DFT results

When the In0.5Al0.125Ga0.375As/GaSb0.9375As0.0625 interface grown on InP(001) is calculated with HSE06 + SOC, the electron barrier from the first layer into the second is 0.725 eV, the hole barrier from the first layer into the second is -0.861 eV, the calculated first layer's gap is 0.825 eV and the calculated second layer's gap is 0.688 eV.